According to GGA-PBEsol, MoVN2 (space group P4/mmm) (at 5 GPa) (remark: doubtful) has a N(E) within ~0.2 eV of E_F of 0.736 states/eV per atom.
At the r²SCAN level, trigonal AlBNP (space group P3m1) (on the lattice of GaBNP) shows a N(E) within ~0.2 eV of E_F of 0.132 states/eV per atom.